Simulation summary

| crystal | space group | case | functional | remark | result |
|---|---|---|---|---|---|
| (110)-oriented MnWTa2 surface | P4/mmm, #123 | 4.4 Å film | WC | doubtful: it includes the strain energy of another functional's geometry | E_surf 3.12 J m-2 |
| BaFe2Si2 | I4/mmm | (101) surface, 15.2 Å film | SOGGA | - | electronic density of states near the Fermi level (within about 0.2 eV) 0.855 states/eV per atom; spin polarisation near the Fermi level -30.03 %; maximum local spin moment 2.031 μ_B |